DFT results

Formula & Space group & Case & Method & Result \\
\hline
KBrCl2 & R-3m & +1.5% shear strain between [1-100] and [0001] & r²SCAN+rVV10 & energy relative to the unstrained cell -0.033 meV/atom; shear stress -0.018 GPa \\
TiIrCoAl & F-43m & - & DFT (PBEsol) & lowest optical phonon at the zone centre (negative if imaginary) 187.5 cm⁻¹ \\
BiMgNa & No. 216 & - & mTASK & hole mass (harmonic mean over directions) 0.258 m_e \\
FeNi$_{10}$Pt & No. 12 & -2.4% uniaxial strain parallel to [010] & DFT (PBEsol) & density of states within about 0.4 eV of the Fermi level 1.270 states/eV per atom; spin polarisation near the Fermi level -56.79 %; largest spin moment on one atom 2.919 μB; energy relative to the unstrained cell 3.289 meV/atom; uniaxial stress, positive in tension -3.910 GPa \\